At the RPBE on rescaled rev-vdW-DF2 geometries level, As in place of one Al atom 2.3 Å below the Al-terminated θ-CuAl2(001) surface (remark: the same calculation in rev-vdW-DF2 missed its lab check on pure metals; metastable, as the impurity lies lower away from the site) shows an E_form(As_Al) with respect to AsH₃(g) − 3/2 H₂(g) and solid Al of 0.28 eV and an E_seg (vs. equivalent site 4.7 Å deep, negative when this site is preferred) of 0.06 eV.
At the ωB97M(2)//PBE0-D3(BJ) level, the gas-phase reaction [InMe]2 → 2 InMe shows a dissociation enthalpy ΔH at 298 K of 26.4 kJ mol⁻¹.
According to RPA+rSE@PBEsol//r2SCAN+rVV10, AlMe2Cl adsorbed on α-cristobalite SiO2(101) with 4.9 F per nm² (coverage 0.61 per nm², intact) (remark: not checked against measurements; counts from the monomer, though the vapour can be largely dimers) has an energy of adsorption, negative when adsorption is favorable of -0.56 eV.
At the HISS level, V_O near the a-Al₂O₃/a-InGa₃Zn₂O₈ interface (3.0 Å into the amorphous Al2O3 from interface 1, at a site bonded to 3 Al) (remark: one site in one model; a metastable level in HSE06; a nearby site is lower; a lower state of another sort isn't counted; a lower structure may be missing; the same calculation in HSE06 missed its lab check) shows a +2/+1 trap level above the valence band edge of amorphous InGa₃Zn₂O₈ of 3.70 eV.
At the PBE0-D3(BJ)//ωB97X-D3(BJ) level, the gas-phase dissociative ionization e⁻ + MoCp2(OH) → MoCp(OH)⁺ + Cp + 2 e⁻ (remark: not checked against measurements) shows a minimum energy thermochemically required for the reaction at 0 K of 9.17 eV.
At the HSE06//r2SCAN+rVV10 level, a hydroxyl-terminated MgO(111) slab (13.1 bridging OH/nm²) that has adsorbed 2.2 HF/nm² (0.92 nm² cell) (remark: a rebuilt layer, which a real surface needn't reach) shows a vacuum level shift relative to the unmodified surface, referenced to the electrostatic potential deep in the slab of 1.32 eV.
At the ωB97M-V//ωB97X-D3(BJ) level, gaseous AlEt3 (name: triethylaluminium) shows a C 2p character of the vertically ionized orbital of 72 %, a H 1s character of the vertically ionized orbital of 13 %, an Al 3p character of the vertically ionized orbital of 10 % and an RMS radius of the orbital vacated by vertical ionization of 2.1 angstrom.
According to CCSD(T)//ωB97X-D3(BJ), the dissociative attachment process e + FeOF₂ → F⁻ + FeOF in the gas phase (remark: not checked against measurements; some of this molecule's thresholds have a large triples correction; a ground state's spin is unsure) has a minimum energy thermochemically required for the reaction at 0 K of 0.21 eV.
According to r2SCAN+rVV10//rev-vdW-DF2, the reaction MoCl2* → MoCl* + Cl* on Si-terminated tetragonal MoSi2(112) (remark: this method puts whole depositions too far uphill) has a reaction energy E_rxn, non-interacting separate adsorbates of -0.13 eV.
According to DFT (r2SCAN), interstitial H (Hᵢ) diffusion in hexagonal MoP [#187] (at the highest saddle for diffusion in three dimensions, H next to 1 P and 2 Mo) has an energy ħω of the lower of the two H modes transverse to the diffusion path (frozen lattice) of 213 meV and a ħω of H (stiffer of two modes perpendicular to the path, fixed host) of 235 meV.
According to hybrid DFT (HSE06), the C_Si–Pt_Si center in Si (charge -1, spin 1/2, about Cs symmetry, nucleus: Si with 4 Si at 2.35 to 2.37 Å, 5.96 Å from the atom with the most spin, mean of 2 alike) (remark: the isotropic part lacks core polarization) has a Fermi-contact hyperfine coupling a for silicon-29 of -22.6 MHz and a silicon-29 dipolar hyperfine coupling constant (A∥ − A_iso)/2 of -2.18 MHz.
At the r2SCAN+rVV10 level, one CO2 molecule in hydrogenated amorphous silicon carbonitride (a-SiCN:H, 39 at.% H, Si₃₆N₂₂C₂₈H₅₄ cell) (at one cell's bottleneck, centred 1.96 Å from the nearest atom of the undisturbed glass, closest contact C to H 2.12 Å, at the transition state) (remark: the glass is a bond-switching model; for the intact gas, which may also react with the glass) shows an atoms-in-molecules (AIM) net molecular charge of -0.05 e, a greatest distance between bonded atoms of the molecule of 1.168 angstrom, a maximum displacement d_max of any glass atom of 0.61 angstrom and a strain energy E_strain of the host glass of 0.26 eV.
According to rev-vdW-DF2, CH₃C(O)CHC(O)CH₂O/Cu(111) (remark: this method missed its lab check) has a ΔEf (vs. CH₄(g), H₂O(g), H₂(g)) of 6.23 eV.
According to r2SCAN+rVV10, one Cs atom on free-standing monolayer 1H-MoS2 with two neighbouring S vacancies in the upper face (where it lands from below) (remark: this method missed its lab check) has a vertical displacement from the sheet midplane, upward positive of -4.41 angstrom.
According to optB88-vdW//rev-vdW-DF2, monoclinic Cl₄Nb [#12] (remark: not checked against measurements) has a harmonic-phonon reaction enthalpy for formation from solid Nb and Cl₂ gas (298 K, 1 bar) of -1.539 eV atom⁻¹.
According to CCSD(T)//ωB97X-D3(BJ), the gas-phase dissociative ionization e⁻ + NMe3 → CH2NMe2⁺ + H + 2 e⁻ (parent molecule: trimethylamine) has a minimum energy thermochemically required for the reaction at 0 K of 9.38 eV.